Calculated properties

HSE06 on r²SCAN geometries gives a Ga atom (bonded to 5 O; 3.51 Å from the defect) at an O vacancy (charge 0; the missing O was bonded to 1 In, 1 Ga and 2 Zn; nearest metals Zn at 2.1 Å, Ga at 2.2 Å, In at 2.3 Å, Zn at 2.4 Å and Zn at 3.0 Å) in amorphous InGaZnO4 of low density (4.75 g/cm³) (remark: such values missed their lab check; a learned potential made the glass) a quadrupole coupling C_Q of ⁷¹Ga of 17.2 MHz.